{"formula": "hexagonal FeCN2", "sg": "P63/mmc", "xc": "mBEEF", "remark": "not the ground state", "density of states within about 0.2 eV of the Fermi level [states/eV per atom]": 0.433, "spin polarisation near the Fermi level [%]": -100, "largest spin moment on one atom [μB]": 3.638}
{"formula": "cubic Ti3IrN", "sg": "Pm-3m", "xc": "DFT-r2SCAN", "calculated band gap [eV]": 0.00}